At the DFT-PBEsol level, CdInGaSe<sub>2</sub>Te<sub>2</sub> (#5) (external pressure of 2 GPa) shows a computed smallest direct gap of 0.925 eV.